DFT results

trigonal CF2In2 (P-3m1, No. 164)
functional: PBEsol
bulk modulus: 113 GPa

hexagonal HfN2SiZr4 (P-6m2, No. 187), keeping the Ti4HfSiN2 lattice
functional: SevenNet-0 (machine-learned potential)
bulk modulus: 229 GPa